Simulation summary

r2SCAN gives CePt4Al4 [P4/nmm] a mass per unit volume of 11.15 g/cc, a ΔE vs. competing phases of 5 meV atom⁻¹, an energy of cohesion of 5.69 eV per atom and a Fermi-level density of states of 0.53 per eV per atom. PBE gives Zr<sub>3</sub>O [R-3c] a mass per unit volume of 6.66 g/cc, a ΔE vs. competing phases of -23 meV atom⁻¹, an energy of cohesion of 6.82 eV per atom and a Fermi-level density of states of 0.39 per eV per atom. r2SCAN predicts that CePtBe [Pnma] has a mass per unit volume of 10.35 g/cc, a ΔE vs. competing phases of 102 meV atom⁻¹, an energy of cohesion of 5.24 eV per atom and a Fermi-level density of states of 1.67 per eV per atom. r²SCAN+rVV10 predicts that osmium triiodide [Pmmn] has a mass per unit volume of 7.11 g/cc and an energy of cohesion of 3.13 eV per atom. PBE predicts that K<sub>4</sub>Au<sub>7</sub>Ge<sub>2</sub> [R-3m] has a mass per unit volume of 7.81 g/cc, a ΔE vs. competing phases of -49 meV atom⁻¹, an energy of cohesion of 2.84 eV per atom and a Fermi-level density of states of 0.276 per eV per atom. r2SCAN predicts that Na<sub>2</sub>LiSn [R-3m] has a mass per unit volume of 2.80 g/cc, a ΔE vs. competing phases of 111 meV atom⁻¹, an energy of cohesion of 1.93 eV per atom and a Fermi-level density of states of 0.41 per eV per atom. r2SCAN predicts that LiNi<sub>3</sub>Ga<sub>2</sub>O<sub>8</sub> [R-3m] has a mass per unit volume of 5.65 g/cc and an energy of cohesion of 4.71 eV per atom. r²SCAN+U gives Ba<sub>4</sub>CrF<sub>10</sub> [I4] a mass per unit volume of 4.36 g/cc. r²SCAN+rVV10 predicts that Cs<sub>3</sub>TaTe<sub>4</sub> [I-43m] has a mass per unit volume of 4.84 g/cc, a ΔE vs. competing phases of 62 meV atom⁻¹ and an energy of cohesion of 3.57 eV per atom. r2SCAN gives RbKNa<sub>4</sub>As<sub>2</sub> [R-3m] a mass per unit volume of 2.99 g/cc, a ΔE vs. competing phases of 32 meV atom⁻¹ and an energy of cohesion of 1.94 eV per atom. r²SCAN+U gives Mn<sub>2</sub>HF<sub>3</sub> [P2<sub>1</sub>] a mass per unit volume of 3.72 g/cc and a ΔE vs. competing phases of 30 meV atom⁻¹. In experiments on Fe3O4 (inverse spinel, Fd-3m), the density is 5.2 g/cm³. r²SCAN+U predicts that iron(II,III) oxide [Pmma] has a mass per unit volume of 4.99 g/cc and a ΔE vs. competing phases of 42 meV atom⁻¹. r²SCAN+rVV10 gives ZnHfO<sub>2</sub>F<sub>2</sub> [P2/c] a mass per unit volume of 7.24 g/cc, a ΔE vs. competing phases of 63 meV atom⁻¹ and an energy of cohesion of 5.82 eV per atom. r2SCAN gives KLiSiF<sub>6</sub> [P312] a mass per unit volume of 2.57 g/cc, a ΔE vs. competing phases of 9 meV atom⁻¹ and an energy of cohesion of 4.77 eV per atom. r2SCAN predicts that Ag<sub>3</sub>Au<sub>2</sub>Ga<sub>5</sub>O<sub>10</sub> [R3m] has a mass per unit volume of 8.49 g/cc, a ΔE vs. competing phases of 3 meV atom⁻¹ and an energy of cohesion of 4.29 eV per atom. r2SCAN gives Ca<sub>3</sub>Ir<sub>2</sub>Zn<sub>2</sub>Si<sub>4</sub> [Immm] a mass per unit volume of 6.02 g/cc, a ΔE vs. competing phases of 45 meV atom⁻¹, an energy of cohesion of 4.54 eV per atom and a Fermi-level density of states of 0.34 per eV per atom.